Calculated properties

Crystal & System & Theory & Remark & Result \\
\hline
clean Cu(111) surface & bis(ethylcyclopentadienyl)ruthenium adsorbed on a full inhibitor layer of butyltrihydroxysilane (bound by Si(nBu)(OH)3 → SiC4H11O3* + ½ H2; 5.4 per nm²), less one molecule per cell,, 1.48 nm² surface unit cell & r²SCAN+rVV10 & the reference layer relaxed to a lower form & shortest H···H distance between the molecule and an inhibitor 2.27 angstrom; z(Ru, precursor) − z(top heavy atom, undisturbed layer) 2.4 angstrom; total Bader charge of the adsorbed molecule 0.01 e \\
clean W(110) surface & trichloro(cyclopentadienyl)hafnium adsorbed on a full inhibitor layer of butanethiol (bound by BuSH → C4H9S* + ½ H2; 6.1 per nm²), less one molecule per cell,, 1.48 nm² surface unit cell & r²SCAN+rVV10 & the reference layer relaxed to a lower form & shortest H···H distance between the molecule and an inhibitor 2.19 angstrom; z(Hf, precursor) − z(top heavy atom, undisturbed layer) 2.0 angstrom; total Bader charge of the adsorbed molecule -0.06 e \\